Simulation summary

GeSi3 in P3m1, neutral Si vacancy (site 7 of 9), 48-atom cell; AM05 (remark: doubtful); net spin moment of the cell: 0.198 μB; largest spin moment on one atom: 0.017 μB
Ge3N8Si3 in Pm, indium-for-germanium substitution (site 2 of 3), 1 in 6; r2SCAN (remark: doubtful: the moment doesn't fit the electron count, so bands are partly filled on this k-mesh); net spin moment of the cell: 0.800 μB; largest spin moment on one atom: 0.300 μB
filled skutterudite EuP12Ru4, neutral ruthenium on the phosphorus site, 34-atom cell; LDA; net spin moment of the cell: 12.49 μB; largest spin moment on one atom: 6.577 μB
KFeS2 in C2/c, Se substituting for S, 1 in 16; LDA (remark: doubtful); net spin moment of the cell: 0.000 μB
Ga2AlP2As in P3m1, neutral As vacancy, 24-atom cell; LDA (remark: doubtful); net spin moment of the cell: 0.485 μB; largest spin moment on one atom: 0.051 μB
CrO2Pd in C2/m, neutral boron interstitial, 32-atom cell; HSE06; net spin moment of the cell: 1.912 μB; largest spin moment on one atom: 2.333 μB
Co3O8Zn2 in P63mc, neutral vacant cobalt site, 26-atom cell; r2SCAN; net spin moment of the cell: 9 μB; largest spin moment on one atom: 0.972 μB
Ag7CuO4 in R-3m, neutral vacant silver site (site 2 of 3), 24-atom cell; PBE (remark: doubtful: the moment doesn't fit the electron count, so bands are partly filled on this k-mesh); net spin moment of the cell: 0.537 μB; largest spin moment on one atom: 0.061 μB
Al2InN4Sc in P3m1, neutral vacant aluminum site (site 2 of 2), 32-atom cell; PBE; net spin moment of the cell: 2.992 μB; largest spin moment on one atom: 0.491 μB
As2AuK5 in P63/mmc, selenium-for-arsenic substitution, 1 in 8; PBE (remark: doubtful); net spin moment of the cell: 0.281 μB; largest spin moment on one atom: 0.010 μB
M'-O4TaY in P2/c, nitrogen-for-oxygen substitution (3-fold site), 12.5% N; r2SCAN; net spin moment of the cell: 1 μB; largest spin moment on one atom: 0.595 μB
AsB2Sb in R3m, neutral vacant antimony site, 28-atom cell; r2SCAN; net spin moment of the cell: 1 μB; largest spin moment on one atom: 0.364 μB
rhombohedral Br3Cr, neutral vacant chromium site, 32-atom cell; r2SCAN; net spin moment of the cell: 18 μB; largest spin moment on one atom: 3.033 μB
O3-CoNaO2, neutral vacant cobalt site, 28-atom cell; PBE; net spin moment of the cell: 2.997 μB; largest spin moment on one atom: 0.355 μB
rhombohedral Al4C3 in R-3m, neutral vacant aluminum site (site 2 of 2), 28-atom cell; LDA (remark: doubtful); net spin moment of the cell: 0.289 μB; largest spin moment on one atom: 0.091 μB
HfZr2TiO8 in P2, F substituting for O (site 2 of 4), 1 in 32; r2SCAN+D3(BJ)-ATM; net spin moment of the cell: 1 μB; largest spin moment on one atom: 0.207 μB
Cd4Mg2S5Se in P3m1, silver-for-magnesium substitution (next to 1 S and 3 Se), 1 in 6; LDA (remark: doubtful: the moment doesn't fit the electron count, so bands are partly filled on this k-mesh); net spin moment of the cell: 0.555 μB; largest spin moment on one atom: 0.111 μB
body-centered tetragonal OZn, phosphorus-for-oxygen substitution, under +3% of biaxial strain in the (001) plane, 1 in 16; PBE+D3(BJ); net spin moment of the cell: 1 μB; largest spin moment on one atom: 0.432 μB
C2SiV in P3m1, aluminum-for-silicon substitution, 1 in 9; LDA (remark: doubtful); net spin moment of the cell: 3.987 μB
cubic BaO3Sn in Pm-3m, iron-for-tin substitution, 14.3% Fe; PBE; net spin moment of the cell: 4 μB; largest spin moment on one atom: 3.374 μB
O3SiZn in Imm2, nitrogen-for-oxygen substitution (site 3 of 4), 1 in 30; LDA; net spin moment of the cell: 1 μB; largest spin moment on one atom: 0.450 μB
In2Al3As4Sb in R3m, neutral In vacancy (next to 3 As and 1 Sb), 30-atom cell; PBE (remark: doubtful); net spin moment of the cell: 0.009 μB; largest spin moment on one atom: 0.002 μB
MgO3Zn2 in P3m1, copper-for-magnesium substitution (site 1 of 2), 1 in 6; r2SCAN; net spin moment of the cell: 1 μB; largest spin moment on one atom: 0.677 μB
vacancy-ordered double perovskite Br6Cs2Sn, selenium-for-bromine substitution, 4.17% Se; PBEsol; net spin moment of the cell: 0.999 μB; largest spin moment on one atom: 0.449 μB